CNbSiSn (Cm), at 0.5 GPa / GGA-PBEsol / density of states within about 0.4 eV of the Fermi level: 0.453 states/eV per atom